First-principles data

NbCo₂Ni₂Ag in Imm2; PBEsol; average distance from Ni to its 6 nearest neighbors 2.349 angstrom
NiMoAlB₂ in C2/m; r²SCAN; average distance from Ni to its 6 nearest neighbors 2.305 angstrom; average distance from Mo to its 6 nearest neighbors 2.304 angstrom